Calculated properties

- lone Al adatom on 1.5% biaxially compressed Ir(111): DFT-PBEsol (remark: not checked against measurements) activation energy for adatom hopping along the easiest direction 0.206 eV
- single Cu adatom on the bare anatase TiO2(101) surface: HSE06//r²SCAN+rVV10 (remark: the same calculation in r2SCAN+rVV10 missed its lab check on barriers; the program warned about an electronic state) activation energy for adatom hopping along the easiest direction 1.005 eV